Computed values

rhombohedral IrRh2Pt (R-3m); PBEsol; elastic Debye temperature 419.8 K